Task: estimate the GGA-PBEsol result for Tl₅Ir₂ (space group C2/c) (remark: without LO-TO splitting).
Answer: highest optical phonon frequency at Γ 161 cm^-1

Q: What does LDA give for Al₂Cu₂PtCoZr₂ (space group P-4m2)?
A: The computed E_gap is 0.00 eV.